DFT results

Q: What does evGW0@r²SCAN give for GaNbO4 (space group P21212)?
A: The computed smallest valence-to-conduction band gap at the same k-point is 4.017 eV.

Task: estimate the hybrid DFT (HSE06) result for ordered Mg0.25Cd0.5Hg0.25Te (space group No. 111) (at 1 gigapascals).
Answer: computed smallest valence-to-conduction band gap at the same k-point 1.502 eV

Q: What does GW (G0W0 from PBEsol) give for TiSiC2 (space group No. 115) (+1% [001] uniaxial strain)?
A: The computed smallest valence-to-conduction band gap at the same k-point is 0.760 eV.

Q: What does hybrid DFT (HSE06) give for B6Sb5P (space group No. 157)?
A: The computed smallest valence-to-conduction band gap at the same k-point is 1.669 eV.

Task: estimate the hybrid DFT (HSE06) result for Ga3Ir3TiHf2Mg3 (space group No. 44) (+1.2% (001) biaxial strain).
Answer: computed smallest valence-to-conduction band gap at the same k-point 1.670 eV

Task: estimate the HISS result for WPbRaO6 (space group No. 149).
Answer: computed smallest valence-to-conduction band gap at the same k-point 3.217 eV

Q: What does r²SCAN+SOC give for NaInZrF6 (space group P312) (on the lattice of NaInTiF6)?
A: The computed smallest valence-to-conduction band gap at the same k-point is 4.377 eV.

Task: estimate the HISS result for CuAu-ordered copper indium sulfide (space group No. 115).
Answer: computed smallest valence-to-conduction band gap at the same k-point 1.820 eV and hole effective mass (harmonic mean over directions) 0.417 m₀
As measured, CuInS2 (chalcopyrite, I-42d) has a band gap of 1.55 eV (direct). As measured, CuInS2 (roquesite, I-42d) has a hole mass of 1.3 m_e (Hall effect).

Q: What does BEEF-vdW give for SnCdTeO6 (space group No. 149)?
A: The computed smallest valence-to-conduction band gap at the same k-point is 1.618 eV.

Task: estimate the RS-DDH result for BiSbSTe2 (space group No. 8).
Answer: computed smallest valence-to-conduction band gap at the same k-point 0.616 eV

Task: estimate the WC result for Cu2ZnSiS4 (space group Pc).
Answer: computed smallest valence-to-conduction band gap at the same k-point 1.610 eV
Experimentally, Cu2ZnSiS4 (wurtz-stannite, Pmn21) has a smallest direct gap of 3.48 eV (single crystal, E parallel to c, extrapolated to 0 K, piezoreflectance).

Task: estimate the r²SCANh result for Zn3SSeTe (space group Cm) (+1.12% shear strain between [001] and [010]).
Answer: computed smallest valence-to-conduction band gap at the same k-point 2.205 eV